Compound	Symmetry	Theory	Result
Rb₈Hf₄AsF₂₁	#156	DFT-r2SCAN	crystallographic density D_x 4.80 g cm⁻³; formation energy with respect to competing phases 44 meV atom⁻¹; E_coh per atom 5.00 eV/atom
BaHf(BO3)2	R-3	r2SCAN+rVV10	lowest optical phonon frequency at Γ 72 1/cm; top of the phonon spectrum at Γ with the LO–TO correction applied 1412 1/cm
HI	#86	r2SCAN+rVV10	heat of formation 0.01 eV/atom
PbCuScS₃	#12	DFT-r2SCAN	heat of formation -1.18 eV/atom